Simulation summary

| compound | system | method | remark | photon energy of vertical emission on hole capture at charge -2, if radiative [eV] |
|---|---|---|---|---|
| monoclinic hafnia | vacancy–yttrium defect pair (V(O)–Y(Hf)), O site, CN = 3 (Hf), d_avg = 2.08 Å, M = 0 μB (q = -1), 1 μB (q = -2) | hybrid DFT (HSE06) | the pair isn't bound at some charges; the host also self-traps holes; such energies were too low in their lab check | 4.78 |